DFT results

Calculations on TlYSiO$_{4}$ (#62) with r2SCAN with independent particles and HSE06's gap, where absorption reaches 1 per μm yield a photon energy at which the absorption coefficient reaches 1 μm⁻¹ of 3.99 eV. Calculations on ZrOsTe (#216) with DFT (r2SCAN) yield a G of 73 GPa and a modulus of elasticity in tension of 191 GPa. With r2SCAN, from the optical spectrum, we obtain for Ag$_{3}$Br (#51) a ħω_p (Drude) of 3.52 eV. Calculations on TiTa$_{5}$B$_{12}$ (#166) with DFT (r2SCAN) yield a G of 227 GPa and a modulus of elasticity in tension of 547 GPa. With Boltzmann equation in PET-MAD, on a structure that the potential relaxed and DFT didn't, we obtain for RhIrS$_{3}$ (#148) (temperature: 300) a ratio of coherences' conductivity κ$_{C}$ to total lattice thermal conductivity at 300 K (Boltzmann equation, machine-learned force field) of 0.46 %, a 4-phonon scattering normalised by total scattering for heat-transporting modes at 300 K (phonon Boltzmann equation, MLFF) of 1.8 %, a cutoff MFP giving half of the total lattice thermal conductivity at 300 K by the BTE with a machine-learned force field of 128.5 nm, a κ$_{lat}$ (a axis, 300 K, MLIP-BTE) of 20.00 W/mK, a BTE-calculated LTC along the b axis at 300 K using a machine-learning force field (MLFF) of 20.00 W/mK and a lattice thermal conductivity along the c axis at 300 K (BTE, MLIP) of 17.02 W/mK. Calculations on CuPtO$_{2}$ (#53) (temperature: 300) with Boltzmann equation in PET-MAD, on a structure that the potential relaxed and DFT didn't yield a Tr(κ$_{L}$)/3 at 300 K (BTE, ML interatomic potential) of 26.08 W/mK, a lattice thermal conductivity along the most conductive direction at 300 K from the Boltzmann transport equation with a machine-learned potential of 31.75 W/mK, a lowest directional lattice thermal conductivity at 300 K from the Boltzmann transport equation with a machine-learning interatomic potential of 19.35 W/mK, a ratio of maximum to minimum directional lattice thermal conductivity at 300 K from the Boltzmann transport equation with a machine learning interatomic potential of 1.64, a MLIP-BTE average κ$_{lat}$ at 300 K with no isotope scattering of 26.50 W/mK and an average phonon linewidth-to-frequency ratio at 300 K from the Boltzmann transport equation with a machine-learned interatomic potential of 1.10 %. With r2SCANh, we obtain for La$_{2}$(N$_{3}$)NF$_{2}$ (#12) a calculated lowest direct bandgap of 3.01 eV, a calculated band gap with SOC of 3.01 eV, a volumetric mass density of 4.61 g/cc and an energy above the lowest-energy combination of other phases of 164 meV per atom. Calculations on MnSi$_{3}$P$_{5}$ (#1) with DFT (r2SCAN) yield a cohesive energy E$_{c}$ of 4.03 eV atom⁻¹. Calculations on NaLi$_{2}$Ca$_{3}$Mg$_{3}$SbAs$_{2}$Te$_{3}$ (#129) with DFT (r2SCAN) yield a compression modulus of 38 GPa. With DFT (r2SCAN), we obtain for NaSiC$_{2}$ (#216) a mean atomic volume of 15.1 Å³/atom. Calculations on delafossite YCuO$_{2}$ (#166) with DFT (r2SCAN) yield a volumetric mass density of 5.00 g/cc, an energy above the lowest-energy combination of other phases of 21 meV per atom and a cohesive energy E$_{c}$ of 6.02 eV atom⁻¹. With DFT (r2SCAN), we obtain for a (110)-oriented surface of CdZnGe$_{2}$P$_{4}$ (#82) a γ$_{surf}$ of 0.79 J/m^2. Calculations on Co$_{2}$PdSn$_{4}$ (#166) with DFT (PBEsol) yield a mean atomic volume of 18.5 Å³/atom. Calculations on SrCu$_{2}$O$_{4}$ (#65) with hybrid DFT (HSE06) yield a magnetization M of 0.00 μB per atom. Calculations on SnMo$_{5}$O$_{8}$ (#14) with DFT (r2SCAN) yield a volumetric mass density of 7.35 g/cc, an energy above the lowest-energy combination of other phases of 10 meV per atom and a cohesive energy E$_{c}$ of 5.67 eV atom⁻¹. With r2SCAN+rVV10, we obtain for (BF3)3(OF2)2 (C2) a heat of formation of -2.01 eV atom⁻¹. Calculations on MgNb6In2 (I4/mmm) with DFT (r2SCAN) yield a heat of formation of -0.03 eV atom⁻¹. Calculations on YHfN$_{2}$ (#227) with DFT (r2SCAN) yield an absolute reflectance anisotropy between polarizations at 633 nm of 0 points, a mean imaginary relative permittivity ε″ due to interband transitions in the 800–2500 nm range of 5.5, a volume-normalized absorption cross-section of a small spherical particle in water, averaged over λ = 700–1350 nm of 2.6 μm² per μm³ and a volume-normalized absorption cross-section of a small spherical particle in water, averaged over λ = 400–700 nm of 46.5 μm² per μm³. Calculations on CaAuSn (#216) with DFT (r2SCAN) yield a magnetization M of 0.00 μB per atom. With DFT (PBEsol), we obtain for a (110)-oriented surface of TiTa$_{2}$Re$_{2}$ (#139) a γ$_{surf}$ of 3.12 J/m^2. Calculations on Pr$_{23}$Ru$_{7}$Tl$_{4}$ (#186) with DFT (r2SCAN) (remark: 4f moments left out) yield a site magnetic moment (max.) of 0.04 μ_B, a saturation magnetisation μ_0M_s of 0.01 T and a magnitude of the spin polarisation P at the Fermi energy of 0.00 %. Calculations on a (010)-oriented surface of Pt$_{2}$Ag$_{5}$H$_{4}$ (#65) with r2SCAN+D4 yield a work function φ of 4.58 eV. Calculations on Ba$_{2}$ErTaO$_{6}$ (#87) with r2SCAN+rVV10 yield a mean atomic volume of 14.8 Å³/atom. With r2SCAN+rVV10, we obtain for a (001)-oriented surface of Tl$_{2}$SiTe$_{4}$ (#62) (remark: perhaps lowered by a distortion) a γ$_{surf}$ of 0.31 J/m^2. With hybrid DFT (HSE06), we obtain for carbon tetrafluoride (CF$_{4}$) (#217) a calculated E$_{g}$ of 11.80 eV. With DFT (r2SCAN), we obtain for Sc$_{3}$ON (#148) a G of 65 GPa and a modulus of elasticity in tension of 169 GPa. With DFT (r2SCAN), we obtain for a (11-20)-oriented surface of LiHf$_{2}$Ta$_{3}$P$_{6}$ (#193) a γ$_{surf}$ of 1.31 J/m^2. Calculations on a (110)-oriented surface of InAlN$_{2}$ (#33) with r2SCAN+rVV10 yield a γ$_{surf}$ of 2.10 J/m^2. With r2SCAN+rVV10, we obtain for a (211)-oriented surface of KBaHfWO$_{6}$ (#216) a γ$_{surf}$ of 1.67 J/m^2. With DFT (r2SCAN), we obtain for K$_{6}$SrI$_{8}$ (#225) a mean atomic volume of 47.3 Å³/atom. Calculations on ThNiPb (#186) with DFT (r2SCAN) yield a magnetization M of 0.00 μB per atom. With Boltzmann equation in r2SCAN+rVV10, we obtain for Ru2TaIn (Fm-3m) (temperature: 300) a mean relative phonon linewidth at 300 K (BTE, r2SCAN) of 0.39 % and an off-diagonal fraction κ$_{OD}$/κ$_{L}$ at 300 K (BTE, r2SCAN) of 0.55 %.